Calculations on Pu2Br3F (C2/m, #12) with r2SCAN+U yield a Pu 6d orbital occupancy per atom of 1.0, a centre of gravity of the occupied Pu 6d states with respect to the top of the valence band of -5.76 eV, a Pu 5f orbital occupancy per atom of 5.9, a centre of gravity of the occupied Pu 5f states with respect to the top of the valence band of -0.64 eV, a Br 4p orbital occupancy per atom of 5.3 and a centre of gravity of the occupied Br 4p states with respect to the top of the valence band of -5.30 eV.
With r2SCAN+rVV10, we obtain for O (Fmmm) an O 2p orbital occupancy per atom of 3.7 and a centre of gravity of the occupied O 2p states with respect to the top of the valence band of -4.75 eV.